{"formula": "an O vacancy with added N near the interface of amorphous Al2O3 on amorphous InGaZn4O7", "case": "1.9 Å into the amorphous Al2O3 from interface 1", "xc": "HSE06", "remark": "one site in one model; its depth differs with its charge", "M_tot (spin) for charge state +2 [μ_B]": 1, "nearest-neighbor distance of the N atom, to O, charge state +2 [Å]": 1.325, "atomic charge of N in the intrinsic atomic orbital basis, charge state +2 [e]": -0.41, "largest atomic Hirshfeld spin population, on N, charge state +2 [μ_B]": 0.55}
{"formula": "TiSi2(001) (Strukturbericht C54, clean surface)", "case": "Si atom (bonded to 2 H and 2 N, and to Si of the surface) of intact adsorbed SiH2(NEt2)2, surface concentration Γ = 0.64 nm⁻²", "xc": "RPBE ΔSCF on r2SCAN+rVV10 geometries", "remark": "not checked against measurements; the thin slab distorts; the surface is metastable, as it has a lower form; partly dissociated, with a bond stretched by over 18%", "core-level Si 2p3/2 binding-energy shift (relative to Si bonded to 2 H and 2 N in gaseous SiH2(NEt2)2, after adding the adsorbate-free surface's work function) [eV]": -2.27}
{"formula": "the reaction O2* → 2 O* on Ru(0001) precovered with 1.9 acac per nm²", "case": "1.59 nm² cell, acac: acetylacetonate", "xc": "harmonic transition-state theory on optB88-vdW//rev-vdW-DF2", "remark": "the same calculation in rev-vdW-DF2 missed its lab check on clean surfaces' barriers; any barrier to entering the layer is left out; no saddle, as the path falls straight to the products", "log10 of the reactive sticking probability at 300 °C, assuming no blocking by the layer": 0.0}
{"formula": "Ga-Zn-O in the amorphous phase (Ga:Zn at. ratio 5:1)", "case": "Ga atom (bonded to 3 O and 1 H; to 4 O without the defect; 1.67 Å from the defect) at an O vacancy holding one H (charge +1; as H on metal; the missing O was bonded to 3 Ga; nearest metals Ga at 1.7 Å, Ga at 1.8 Å, Ga at 2.2 Å, Ga at 3.5 Å and Ga at 3.5 Å)", "xc": "r²SCAN", "remark": "such values missed their lab check; a learned potential made the glass", "⁷¹Ga quadrupolar coupling constant C_Q [MHz]": 27.1, "quadrupole asymmetry parameter η": 0.60}
{"formula": "pseudomorphic Pb on bare TaC(100)", "xc": "rev-vdW-DF2", "remark": "the same calculation in r2SCAN+rVV10 missed its lab check on wetting", "energy per atom to add ML 1, referenced to strain-free bulk metal (negative if wetting) [eV]": 0.01, "formation energy of the first monolayer per unit area, from the bulk metal and the bare substrate [J/m2]": 0.01}
{"formula": "polar orthorhombic (Pca2_1) Hf0.5Zr0.5O2, La on 3.12% of cation sites, Ga on 3.12% of cation sites, compensating O vacancies on 1.56% of O sites", "case": "zero pressure, one Hf15Zr15LaGaO63 SQS", "xc": "HSE06", "remark": "not checked against measurements", "mean optical dielectric constant": 4.53}
{"formula": "monoclinic hafnium oxide", "sg": "P2_1/c", "case": "Au(i) defect, lowest formation energy configuration for each q", "xc": "DD-r2SCAN", "remark": "not checked against measurements", "lowest eigenvalue of the elastic dipole tensor in charge state +1, with the Fermi level at the VBM (positive for lattice expansion) [eV]": 10.6, "intermediate principal component of the defect elastic dipole in charge state +1, Fermi energy at the valence-band maximum, positive for a defect that expands the host [eV]": 14.5, "maximum principal elastic dipole, charge +1, EF − E_VBM = 0 (positive for expansion) [eV]": 23.4}
{"formula": "amorphous Al2O3 between Ru(0001) electrodes", "case": "model's 4 O atoms bonded to two Al and one Ru in the amorphous Al2O3 in a stack", "xc": "PBEsol on r2SCAN geometries", "remark": "atoms' shifts narrowly missed their lab check; one small model of the interface; the stack has a lower, rebuilt form; the shift's zero is unsure by a few tenths of an eV", "avg. initial-state O 1s BE shift vs. the mean BE in a-Al2O3, 3–5.5 Å from the metal [eV]": -0.03, "lower end of the range of initial-state O 1s XPS shifts relative to the mean line 3 to 5.5 Å away from the metal in amorphous Al2O3 [eV]": -0.26, "maximum initial-state O 1s binding energy minus the mean value in the amorphous Al2O3 layer 3–5.5 Å from the metal [eV]": 0.22}
{"formula": "AlN(000-1) surface with hydrogen adatoms", "case": "reaction Ga(CH3)3(g) + H* → Ga(CH3)2* + CH4(g) (exchange with a surface group; the molecule's C atom bonds to the surface group's H atom, and the rest of the molecule stays on the surface) at a surface N atom, fractional H surface coverage 0.75, slab supercell with 1.00 nm² surface area per side", "xc": "HSE06-D3(BJ)//r2SCAN+rVV10", "remark": "not checked against measurements", "E_ads before reaction (negative = bound) [eV]": -1.92, "reaction energy ΔE, separated reactants → separated products [eV]": -1.17, "product-complex energy relative to the separated reactants (products adsorbed, not yet desorbed) [eV]": -1.08}
{"formula": "bare α-Al2O3(0001)", "case": "surface Al atom (bonded to 3 O, and to O of the adsorbate; 0.2 Å above the adsorbate-free surface's top heavy atom) beside intact adsorbed acetylacetone (enol), coverage 0.73 per nm²", "xc": "r2SCAN on r2SCAN+rVV10 geometries", "remark": "at best metastable, as a reacted form is lower", "Bader atomic charge q(Al) in the electronic ground state [e]": 2.47, "Bader charge of Al with the core hole (hole charge included) [e]": 2.92}
{"formula": "β-Si3N4(0001) with NH2 and NH coverages of 6.0 and 6.0 nm⁻²", "case": "etch step (*N)2(*NH)SiF + PF5(g) → (*N)2SiF2···*NH(PF4) (PF5 adding across the Si-N back bond (to *NH)), in-plane cell area of 1.50 nm²", "xc": "HSE06-D3(BJ)//r2SCAN+rVV10", "remark": "r2SCAN+rVV10 missed its lab check on barriers; a higher saddle may lie on the way; other bonds change too; the saddle covers only a later part of the step; the saddle covers only part of the step", "reverse barrier height [eV]": 0.16}
{"formula": "a-Al2O3 between two W(110) contacts (6.2 extra O/nm²)", "case": "added Al atom (bonded to 1 O at 1.95 Å and 8 W at 2.65 to 3.18 Å; in the electrode's outer plane) at Al on W's site (in the electrode's outer plane) in a stack", "xc": "PBEsol ΔSCF on r2SCAN geometries", "remark": "atoms' shifts narrowly missed their lab check; one small model of the interface; the stack has a lower, rebuilt form; includes a wider rearrangement of the stack; the oxide's binding energies are probably too high", "Al 2p CEBE (zero at EF, scale calibrated to one measured line) [eV]": 73.06}
{"formula": "transition state of the gas-phase oxidative addition RhCp + CH4 → RhH(CH3)Cp", "case": "step 2 of 2 on the triplet surface", "xc": "ωB97X-D3(BJ)", "magnitude of ν_imag [cm-1]": 133, "Hirshfeld charge of the first reactant fragment [e]": 0.17, "net spin population (α − β) on the first reactant moiety": 1.79}
{"formula": "clean cubic TaN(100) in a distorted geometry", "case": "O atom (bonded to H and C, and to Ta of the surface) of intact adsorbed EtOH, surface concentration Γ = 0.65 nm⁻²", "xc": "r2SCAN+rVV10", "remark": "the thin slab distorts; the surface is metastable, as it has a lower form", "bonded O–H distance [Å]": 0.97, "bonded O–C distance [Å]": 1.45, "adsorbate–surface O–Ta bond length [Å]": 2.22, "height relative to the topmost heavy atom of the surface before adsorption [Å]": 1.6}
{"formula": "formation of MoO(OH)Cl* and NH* from MoO(NH)(OH)Cl* on the Mo/N-terminated (001) facet of β-phase Mo2N", "xc": "RPBE//rev-vdW-DF2", "activation energy from the adsorbed reactant [eV]": 1.47}
{"formula": "silicon (Si)", "case": "F(i)-V(Si) pair, charge 0, spin 1/2, about Cs symmetry, nucleus: F with 1 Si at 1.64 Å, part of the defect, 2.88 Å from the atom with the most spin", "xc": "PBEsol on HSE06 geometries", "remark": "in a test radical the isotropic part was over 25% off the all-electron value", "a_iso(¹⁹F) [MHz]": 83.1, "¹⁹F dipolar hyperfine coupling T (A∥ = A_iso + 2T) [MHz]": 10.7}